Simulation summary

r2SCAN-D4/SMD//B3LYP-D4 gives the aqueous cleavage of the Si-P bond of SiH2(OH)-PH2 (a cluster model of phosphorus-doped silicon) by water (helped by NH3) (microsolvated by 3 extra waters, 1 mol/L etchant, associative route) (remark: this method missed its lab check; the change with temperature is unreliable) a log10 k (Eyring, per bond, k in s⁻¹, 80 °C, 1 M etchant) of 4.9.

RPBE on rescaled r2SCAN geometries predicts that interstitial S in MoSi2 (I4/mmm) (most stable site, S next to 3 Si and 3 Mo, host Si displaced off the lattice sites, S taken from S2 gas) (remark: not checked against measurements) has an E_sol (no ZPE) of 5.79 eV and an impurity solution energy after r2SCAN zero-point correction of 5.84 eV.

HISS gives O_i in cubic yttria (M_tot = 1 μ_B at q = -1, M_tot = 0 μ_B at q = -2) (remark: one charge is never the lowest (negative U); such values missed their lab check) a full width at half maximum of the emission band at 0 K for electron capture at charge -1 of 0.64 eV.

HSE06 hybrid DFT predicts that a F_N-Al_Ga pair in gallium nitride (GaN) (charge +1, spin 1/2, about Cs symmetry, nucleus: F with 1 Al at 1.81 Å, part of the defect, 2.66 Å from the atom with the most spin) (remark: this charge is never the stable one; in a test radical the isotropic part was over 25% off the all-electron value) has a Fermi contact hyperfine constant for ¹⁹F of 1507 MHz and a ¹⁹F dipolar hyperfine coupling T (A∥ = A_iso + 2T) of 92.5 MHz.

RPBE//rev-vdW-DF2 gives the reaction SiH3CH3* → SiH2CH3* + H* on Si-terminated IrSi(011) (axes b < a < c) precovered with 8.9 CH3 per nm² (periodic surface cell of 1.57 square nanometres) (remark: the layer rearranges into a lower form than its reference; the layer has a lower arrangement that the search missed; counts from the reactant's rearranged layer; the top may be too high, as its layer is in a higher form than the reactant's; the reactant is unbound in this method, so this means little) a transition-state energy relative to the adsorbed reactant of 2.97 eV.

DD-r2SCAN gives Au on Si's site next to interstitial Mn in diamond cubic Si (Fd-3m) (net spin 3 μB at charge +1 and 4 μB at charge 0) (remark: may be a broken-symmetry spin state; such values missed their lab check) a vertical luminescence energy for conduction-band electron capture, initial defect charge +1 of 0.59 eV, an E_opt (vertical), electron photoionization to the conduction band from charge 0 of 0.78 eV, a vertical emission energy for radiative hole capture at charge state 0 of 0.37 eV and a vertical photoionization energy for hole emission from charge state +1 of 0.56 eV.

rev-vdW-DF2 gives the reaction Ir(EtCp)(chd)* → Ir(cyclo[C(CHCH3)CHCHCHCH])(chd)* + H* on Ir(211) precovered with 1.6 (EtCp) per nm² (1.82 nm² cell, chd: 1,3-cyclohexadiene) (remark: this method missed its lab check on clean surfaces' barriers) a transition-state energy relative to the gas-phase reactant of -2.24 eV.

HSE06-D3(BJ)//r2SCAN+rVV10 with a ωB97M-V cluster correction gives the reaction O-Si(SiCl3)Cl2* + H2O → O-SiCl2(OH)* + SiHCl3 (co-reactant's ligand exchange; following O-H* + Si2Cl6 → O-Si(SiCl3)Cl2* + HCl; the grafted Si is bonded to one O of the surface; SiCl3 = trichlorosilyl) on α-cristobalite SiO2(101) with 4.9 single silanols per nm² (1.63 nm² cell) (remark: not checked against measurements; other bonds change too) an energy of the separated products relative to the separated reactants of -0.92 eV, a reaction energy ΔEr before product desorption, referenced to the separated reactants of -1.50 eV and a ΔE_des (gaseous product) of 0.58 eV.